First-principles data

Within r2SCAN, substitutional Ta–V_Ni pair diffusion along the Σ3 (111)[1-10] symmetric tilt grain boundary in CsCl-type NiAl (remark: not checked against measurements; the defect's lowest form includes an antisite, and might come apart) is found to have a segregation energy referenced to the identical defect in bulk NiAl (negative values favor segregation) of -1.68 eV.

Within RPBE, diffusion of the interstitial H along the coincidence interface of NiAl(110) with O-terminated α-quartz SiO2(0001) (matched at 15:8 surface cells, rotated by 30°, SiO2 strained by 2.9% and 0.8%) (remark: the same calculation in r2SCAN missed its lab check; an idealized interface; some host atoms leave their sites in the lowest form) is found to have a segregation energy referenced to the identical defect in bulk NiAl (negative values favor segregation) of -1.36 eV.